Calculated properties

| Formula | Case | Theory | Bader charge of W (average) [e] | Bader charge of Hf (average) [e] | Bader charge of O (average) [e] |
|---|---|---|---|---|---|
| Pca2_1 HfO<sub>2</sub>:W with 6.25% W and 3.12% charge-compensating vacancies, both on the cation sublattice | relaxed lattice parameters and positions (zero stress), one Hf<sub>29</sub>W<sub>2</sub>O<sub>64</sub> SQS, no configurational averaging | r2SCAN+rVV10 | 3.13 | 2.73 | -1.33 |